Calculated properties

Compound; Space group; System; Method; WF [eV]
tetragonal Mg7InSn2 (100) surface; I4/mmm, no. 139; film 4.8 angstroms in thickness; DFT-HSE06; 3.65